At the level of a mean-field microkinetic model on r²SCAN+rVV10//rev-vdW-DF2 (worse than guessing on published processes), thermal ALD of CuAl2 on Al/Cu-terminated θ-CuAl2(101) from [Cu(iPr-amd)]2, then AlI3, then H2 (doses: 10 Pa for 2 s then 100 Pa for 10 s then 100 Pa for 10 s, with 5 s purges, iPr-amd: N,N'-diisopropylacetamidinate) (remark: this model missed its lab check; growth from the precursor alone may be false; the precursor already loosens a ligand as it lands; the model has no sink for the precursor's carbon, so any that stays limits growth; saturation is unsure, as dense layers rebuild the surface; self-limited growth, off the film's composition; not yet steady; growth that counts as self-limited may still rise with the dose) shows a net per-cycle Al growth at 300 °C of 0.00 atoms/nm² and a net per-cycle Cu growth at 300 °C of 5.6 atoms/nm².
At the level of a mean-field microkinetic model on rev-vdW-DF2 (worse than guessing on published processes), thermal ALD of Ni2Al3 on Al-terminated Ni2Al3(10-11) from NiCp2, then AlH3(N(CH3)3) (doses: 10 Pa for 2 s then 100 Pa for 10 s, with 5 s purges) (remark: this model missed its lab check; the model has no sink for the precursor's carbon, so any that stays limits growth; some by-products' volatility is assumed; the cycles deposit an excess of the co-reactant's metal, off the film's composition, with solid Al4C3 favoured; the co-reactant alone keeps depositing its own metal) shows a net per-cycle Al growth at 400 °C of 1.1e+07 atoms/nm² and a net per-cycle Ni growth at 400 °C of 0.49 atoms/nm².
According to a mean-field microkinetic model on r²SCAN+rVV10//rev-vdW-DF2 (worse than guessing on published processes), thermal ALD of ZrAl3 on Al-terminated D023-ZrAl3(110) from ZrF4, then AlH3(N(CH3)3) (doses: 10 Pa for 2 s then 100 Pa for 10 s, with 5 s purges) (remark: this model missed its lab check; some by-products' volatility is assumed; the cycles deposit an excess of the co-reactant's metal, with solid AlF3 favoured; the co-reactant alone keeps depositing its own metal) has a net per-cycle Al growth at 100 °C of 470 atoms/nm², a net per-cycle Zr growth at 100 °C of 0.00 atoms/nm², a net per-cycle Al growth at 200 °C of 140000 atoms/nm² and a net per-cycle Zr growth at 200 °C of 0.00 atoms/nm².